Co3Ga2Mn3 (P-4m2) by r2SCAN → E_form -0.25 eV/atom
wurtz-stannite Cu2MgS4Si by r2SCAN → E_form -0.85 eV/atom
orthorhombic CaZrO3 (Pnma) by r2SCAN+rVV10 → E_form -3.65 eV/atom [measured: formation enthalpy = -1766.9 kJ/mol (298 K)]
B4Mn2Nb (Immm) by r2SCAN → E_form -0.60 eV/atom
CaSiSr (Pnma) by r2SCAN+U → E_form -0.55 eV/atom
Mg7Tl2 (P-31m) by r2SCAN → E_form 0.00 eV/atom
NaMnGe2O6 (C2/c) by r2SCAN+U → E_form -1.99 eV/atom
MgZn3Se4 (I-42m) by r2SCANh → E_form -1.05 eV/atom